formula & space group & case & functional & remark & surface energy [J m-2] \\
\hline
(11-20)-oriented Ba2ScTaS6 surface & R-3 & 10.6 Å thick film & PBE & - & 0.44 \\
(110)-oriented MgTiAgTl surface & F-43m & 4.8 Å thick film & PET-OMat-S (machine-learned potential) & - & 0.72 \\
GaBNP & R3m & (11-20) surface, 4.8 Å film & PET-OMAD-S+D3(BJ) (machine-learned potential) & - & 1.87 \\
(11-20)-oriented HgCd2S2Se surface & P3m1 & 8.4 Å thick film & PBE+D3(BJ) & doubtful: it includes the strain energy of another functional's geometry & 0.44 \\
Be3Zn3S4Se2 & Cm & (010) surface, 5.6 Å film & SevenNet-0 (machine-learned potential) & - & 0.41 \\
(11-20)-oriented Al3PAs2 surface & P3m1 & 6.0 Å thick film & PBE & - & 0.80 \\
(11-20)-oriented CuPt-ordered GaAlAs2 surface & - & 10.2 Å thick film & PET-OMAD-S+D3(BJ) (machine-learned potential) & - & 0.99 \\
(110)-oriented Rb2BrI surface & P4/mmm & 7.1 Å thick film & PBE+D4 & doubtful: it includes the strain energy of another functional's geometry & 0.12 \\